ordered Ta0.5Nb0.5C in R-3m by the bands' velocities (r2SCAN, with PBEsol's spin-orbit correction) => Drude plasma energy at the r2SCAN level, with any correction for the spin-orbit interaction 7.24 eV
FeCo3Al2 in P-3m1 by revTPSS => ρ 7.10 g/cm^3, density of states at the Fermi level 0.25 per eV per atom
Ba3WO6 in Fm-3m by HSE => theoretical energy gap 4.09 eV
Ba5In4Te4S7 in Imm2 by r2SCAN+rVV10 with the gap of HSE06, with independent particles => largest principal refractive index in the long-wavelength limit 2.52, E0 (Wemple-DiDomenico model) 4.9 eV
CuHg2AlSe4 in I-4 by r²SCAN => ρ 6.65 g/cm^3, energy above the convex hull of competing phases 1 meV/atom, cohesive energy per atom 2.82 eV per atom
Al2GeO5 in Pnnm by HSE => heat of formation -2.62 eV per atom
perovskite HoVO3 by r2SCAN+DMFT at 600 K with no U on the anions, paramagnetic, from the conductivity under 0.5 eV (remark: as a metal, which may be false) => DMFT plasma frequency from the optical conductivity below 0.5 eV 0.47 eV
RbKP3 in Fmmm by G₀W₀@r2SCAN (with r2SCAN's spin-orbit coupling added) => theoretical direct bandgap Eg,dir (G0W0 with SOC) 1.97 eV, theoretical Eg,dir − Eg (G0W0+SOC) 0.00 eV